First-principles data

## Sc6RuSb2 in P-62m
DFT-PBE results
smallest unscreened plasma frequency for any polarisation direction: 2.01 eV
max. eigenvalue of the ωp tensor: 2.30 eV
√⟨v_F²⟩: 1.87 10⁵ m/s
ρλ product: 21.9 10⁻¹⁶ Ω m²
(ρλ)_min (best transport axis): 18.0 10⁻¹⁶ Ω m²
(ρλ)_max (worst axis): 24.6 10⁻¹⁶ Ω m²

## ThOs2Si2 in I4/mmm
DFT (r2SCAN) results
smallest unscreened plasma frequency for any polarisation direction: 3.51 eV
max. eigenvalue of the ωp tensor: 5.55 eV
√⟨v_F²⟩: 4.99 10⁵ m/s
ρλ product: 14.4 10⁻¹⁶ Ω m²
(ρλ)_min (best transport axis): 9.2 10⁻¹⁶ Ω m²
(ρλ)_max (worst axis): 20.1 10⁻¹⁶ Ω m²

## CaCuZnSi2 in I-4m2
r²SCAN+rVV10 results
smallest unscreened plasma frequency for any polarisation direction: 4.43 eV
max. eigenvalue of the ωp tensor: 5.21 eV
√⟨v_F²⟩: 8.84 10⁵ m/s
ρλ product: 18.2 10⁻¹⁶ Ω m²
(ρλ)_min (best transport axis): 17.2 10⁻¹⁶ Ω m²
(ρλ)_max (worst axis): 20.7 10⁻¹⁶ Ω m²

## VMo2P in I-42m
DFT (r2SCAN) results
smallest unscreened plasma frequency for any polarisation direction: 2.16 eV
max. eigenvalue of the ωp tensor: 2.32 eV
ρλ product: 26.1 10⁻¹⁶ Ω m²
(ρλ)_min (best transport axis): 24.9 10⁻¹⁶ Ω m²
(ρλ)_max (worst axis): 26.7 10⁻¹⁶ Ω m²
√⟨v_F²⟩: 2.34 10⁵ m/s

## half-Heusler MgNiSb in F-43m
DFT (r2SCAN) results
smallest unscreened plasma frequency for any polarisation direction: 5.92 eV
max. eigenvalue of the ωp tensor: 5.92 eV
√⟨v_F²⟩: 7.22 10⁵ m/s
ρλ product: 10.4 10⁻¹⁶ Ω m²
(ρλ)_min (best transport axis): 10.4 10⁻¹⁶ Ω m²
(ρλ)_max (worst axis): 10.4 10⁻¹⁶ Ω m²

## YbRu2As2 in I4/mmm
DFT (r2SCAN) results
smallest unscreened plasma frequency for any polarisation direction: 3.10 eV
max. eigenvalue of the ωp tensor: 3.99 eV
√⟨v_F²⟩: 4.26 10⁵ m/s
ρλ product: 18.2 10⁻¹⁶ Ω m²
(ρλ)_min (best transport axis): 13.2 10⁻¹⁶ Ω m²
(ρλ)_max (worst axis): 22.5 10⁻¹⁶ Ω m²

## HfNb3GaC3 in P3m1
DFT (r2SCAN) results
smallest unscreened plasma frequency for any polarisation direction: 1.01 eV
max. eigenvalue of the ωp tensor: 1.25 eV
√⟨v_F²⟩: 3.14 10⁵ m/s
ρλ product: 117.9 10⁻¹⁶ Ω m²
(ρλ)_min (best transport axis): 105.4 10⁻¹⁶ Ω m²
(ρλ)_max (worst axis): 154.5 10⁻¹⁶ Ω m²

## ScPtSi in Pnma
DFT-PBE results
smallest unscreened plasma frequency for any polarisation direction: 2.84 eV
max. eigenvalue of the ωp tensor: 4.78 eV
√⟨v_F²⟩: 4.66 10⁵ m/s
ρλ product: 17.9 10⁻¹⁶ Ω m²
(ρλ)_min (best transport axis): 10.4 10⁻¹⁶ Ω m²
(ρλ)_max (worst axis): 33.4 10⁻¹⁶ Ω m²

## Ti3In4 in P4/mbm
DFT-PBEsol results
smallest unscreened plasma frequency for any polarisation direction: 1.78 eV
max. eigenvalue of the ωp tensor: 2.28 eV
√⟨v_F²⟩: 1.70 10⁵ m/s
ρλ product: 25.5 10⁻¹⁶ Ω m²
(ρλ)_min (best transport axis): 19.1 10⁻¹⁶ Ω m²
(ρλ)_max (worst axis): 30.5 10⁻¹⁶ Ω m²

## SrAuSb in P-6m2
DFT-PBE results
smallest unscreened plasma frequency for any polarisation direction: 1.66 eV
max. eigenvalue of the ωp tensor: 2.31 eV
√⟨v_F²⟩: 4.45 10⁵ m/s
ρλ product: 56.5 10⁻¹⁶ Ω m²
(ρλ)_min (best transport axis): 53.6 10⁻¹⁶ Ω m²
(ρλ)_max (worst axis): 63.3 10⁻¹⁶ Ω m²

## Ti2Pd3Pt3 in P63/mmc
DFT-PBEsol results
smallest unscreened plasma frequency for any polarisation direction: 1.17 eV
max. eigenvalue of the ωp tensor: 1.49 eV
√⟨v_F²⟩: 2.41 10⁵ m/s
ρλ product: 79.3 10⁻¹⁶ Ω m²
(ρλ)_min (best transport axis): 64.1 10⁻¹⁶ Ω m²
(ρλ)_max (worst axis): 150.4 10⁻¹⁶ Ω m²

## KCo2Se2Br2 in Immm
r²SCAN+rVV10 results
smallest unscreened plasma frequency for any polarisation direction: 0.65 eV
max. eigenvalue of the ωp tensor: 3.90 eV
√⟨v_F²⟩: 4.19 10⁵ m/s
ρλ product: 41.9 10⁻¹⁶ Ω m²
(ρλ)_min (best transport axis): 17.2 10⁻¹⁶ Ω m²
(ρλ)_max (worst axis): 258.3 10⁻¹⁶ Ω m²

## NaMoN2 in P6_3/mmc
DFT-PBE results
smallest unscreened plasma frequency for any polarisation direction: 2.48 eV
max. eigenvalue of the ωp tensor: 4.37 eV
√⟨v_F²⟩: 2.89 10⁵ m/s
ρλ product: 10.1 10⁻¹⁶ Ω m²
(ρλ)_min (best transport axis): 7.9 10⁻¹⁶ Ω m²
(ρλ)_max (worst axis): 22.4 10⁻¹⁶ Ω m²

## LiPtH2 in R-3m
DFT (r2SCAN) results
smallest unscreened plasma frequency for any polarisation direction: 0.58 eV
max. eigenvalue of the ωp tensor: 6.83 eV
√⟨v_F²⟩: 8.66 10⁵ m/s
ρλ product: 14.1 10⁻¹⁶ Ω m²
(ρλ)_min (best transport axis): 9.4 10⁻¹⁶ Ω m²
current spin polarization (I_maj − I_min)/(I_maj + I_min): 0.0 %

## scandium monoboride in R-3m
DFT (r2SCAN) results
smallest unscreened plasma frequency for any polarisation direction: 3.72 eV
max. eigenvalue of the ωp tensor: 4.14 eV
√⟨v_F²⟩: 4.02 10⁵ m/s
ρλ product: 12.8 10⁻¹⁶ Ω m²
(ρλ)_min (best transport axis): 11.7 10⁻¹⁶ Ω m²
(ρλ)_max (worst axis): 16.0 10⁻¹⁶ Ω m²

## Ni7P4 in P-43m
DFT-PBEsol results
smallest unscreened plasma frequency for any polarisation direction: 4.80 eV
max. eigenvalue of the ωp tensor: 4.80 eV
√⟨v_F²⟩: 3.80 10⁵ m/s
ρλ product: 8.9 10⁻¹⁶ Ω m²
(ρλ)_min (best transport axis): 8.9 10⁻¹⁶ Ω m²
(ρλ)_max (worst axis): 8.9 10⁻¹⁶ Ω m²

## ZrCu2P2 in P-3m1
DFT (r2SCAN) results
smallest unscreened plasma frequency for any polarisation direction: 2.48 eV
max. eigenvalue of the ωp tensor: 3.19 eV
√⟨v_F²⟩: 6.34 10⁵ m/s
ρλ product: 42.9 10⁻¹⁶ Ω m²
(ρλ)_min (best transport axis): 32.0 10⁻¹⁶ Ω m²
(ρλ)_max (worst axis): 51.7 10⁻¹⁶ Ω m²

## Li5BCH2 in P-6m2
DFT (r2SCAN) results
smallest unscreened plasma frequency for any polarisation direction: 0.61 eV
max. eigenvalue of the ωp tensor: 4.89 eV
√⟨v_F²⟩: 7.14 10⁵ m/s
ρλ product: 22.9 10⁻¹⁶ Ω m²
(ρλ)_min (best transport axis): 15.3 10⁻¹⁶ Ω m²
current spin polarization (I_maj − I_min)/(I_maj + I_min): 0.0 %

## ZrNi2P2 in I4/mmm
DFT-PBEsol results
smallest unscreened plasma frequency for any polarisation direction: 4.07 eV
max. eigenvalue of the ωp tensor: 4.11 eV
√⟨v_F²⟩: 4.49 10⁵ m/s
ρλ product: 14.6 10⁻¹⁶ Ω m²
(ρλ)_min (best transport axis): 13.9 10⁻¹⁶ Ω m²
(ρλ)_max (worst axis): 14.9 10⁻¹⁶ Ω m²

## SrIn3 in Pm-3m
DFT (r2SCAN) results
smallest unscreened plasma frequency for any polarisation direction: 6.90 eV
max. eigenvalue of the ωp tensor: 6.90 eV
√⟨v_F²⟩: 10.44 10⁵ m/s
ρλ product: 11.0 10⁻¹⁶ Ω m²
(ρλ)_min (best transport axis): 11.0 10⁻¹⁶ Ω m²
(ρλ)_max (worst axis): 11.0 10⁻¹⁶ Ω m²

## Pd2Tl in P6_3/mmc
DFT (r2SCAN) results
smallest unscreened plasma frequency for any polarisation direction: 3.68 eV
max. eigenvalue of the ωp tensor: 5.89 eV
√⟨v_F²⟩: 7.61 10⁵ m/s
ρλ product: 14.3 10⁻¹⁶ Ω m²
(ρλ)_min (best transport axis): 11.8 10⁻¹⁶ Ω m²
(ρλ)_max (worst axis): 24.6 10⁻¹⁶ Ω m²

## TiRuB in P-62m
DFT (r2SCAN) results
smallest unscreened plasma frequency for any polarisation direction: 1.76 eV
max. eigenvalue of the ωp tensor: 3.47 eV
√⟨v_F²⟩: 2.97 10⁵ m/s
ρλ product: 26.4 10⁻¹⁶ Ω m²
(ρλ)_min (best transport axis): 16.0 10⁻¹⁶ Ω m²
(ρλ)_max (worst axis): 39.1 10⁻¹⁶ Ω m²

## Cs2Pd3Bi3 in P-6m2
DFT-PBEsol results
smallest unscreened plasma frequency for any polarisation direction: 1.08 eV
max. eigenvalue of the ωp tensor: 3.90 eV
√⟨v_F²⟩: 4.05 10⁵ m/s
ρλ product: 37.0 10⁻¹⁶ Ω m²
(ρλ)_min (best transport axis): 15.0 10⁻¹⁶ Ω m²
(ρλ)_max (worst axis): 136.1 10⁻¹⁶ Ω m²

## CoNiP in P4/nmm
DFT (r2SCAN) results
smallest unscreened plasma frequency for any polarisation direction: 2.58 eV
max. eigenvalue of the ωp tensor: 3.00 eV
√⟨v_F²⟩: 3.68 10⁵ m/s
ρλ product: 23.7 10⁻¹⁶ Ω m²
(ρλ)_min (best transport axis): 20.7 10⁻¹⁶ Ω m²
(ρλ)_max (worst axis): 33.3 10⁻¹⁶ Ω m²

## YRh2Si2 in I4/mmm
DFT (r2SCAN) results
smallest unscreened plasma frequency for any polarisation direction: 3.76 eV
max. eigenvalue of the ωp tensor: 5.28 eV
√⟨v_F²⟩: 5.09 10⁵ m/s
ρλ product: 15.3 10⁻¹⁶ Ω m²
(ρλ)_min (best transport axis): 10.9 10⁻¹⁶ Ω m²
(ρλ)_max (worst axis): 19.0 10⁻¹⁶ Ω m²

## CaPd2Si2 in I4/mmm
DFT (r2SCAN) results
smallest unscreened plasma frequency for any polarisation direction: 5.17 eV
max. eigenvalue of the ωp tensor: 5.54 eV
√⟨v_F²⟩: 6.07 10⁵ m/s
ρλ product: 11.2 10⁻¹⁶ Ω m²
(ρλ)_min (best transport axis): 11.0 10⁻¹⁶ Ω m²
(ρλ)_max (worst axis): 11.6 10⁻¹⁶ Ω m²

## RuBe12 in I4/mmm
DFT-PBE results
smallest unscreened plasma frequency for any polarisation direction: 4.18 eV
max. eigenvalue of the ωp tensor: 4.48 eV
√⟨v_F²⟩: 5.18 10⁵ m/s
ρλ product: 15.2 10⁻¹⁶ Ω m²
(ρλ)_min (best transport axis): 14.7 10⁻¹⁶ Ω m²
(ρλ)_max (worst axis): 15.5 10⁻¹⁶ Ω m²

## YRhP in Pnma
DFT (r2SCAN) results
smallest unscreened plasma frequency for any polarisation direction: 2.02 eV
max. eigenvalue of the ωp tensor: 3.25 eV
√⟨v_F²⟩: 3.10 10⁵ m/s
ρλ product: 19.9 10⁻¹⁶ Ω m²
(ρλ)_min (best transport axis): 15.5 10⁻¹⁶ Ω m²
(ρλ)_max (worst axis): 40.9 10⁻¹⁶ Ω m²

## Th4Si3Te2 in P-3m1
DFT-PBEsol results
smallest unscreened plasma frequency for any polarisation direction: 0.89 eV
max. eigenvalue of the ωp tensor: 4.20 eV
√⟨v_F²⟩: 5.11 10⁵ m/s
ρλ product: 22.3 10⁻¹⁶ Ω m²
(ρλ)_min (best transport axis): 15.3 10⁻¹⁶ Ω m²
(ρλ)_max (worst axis): 247.5 10⁻¹⁶ Ω m²

## BaBi3 in Pm-3m
r²SCAN+rVV10 results
smallest unscreened plasma frequency for any polarisation direction: 6.40 eV
max. eigenvalue of the ωp tensor: 6.40 eV
√⟨v_F²⟩: 10.12 10⁵ m/s
ρλ product: 13.1 10⁻¹⁶ Ω m²
(ρλ)_min (best transport axis): 13.1 10⁻¹⁶ Ω m²
(ρλ)_max (worst axis): 13.1 10⁻¹⁶ Ω m²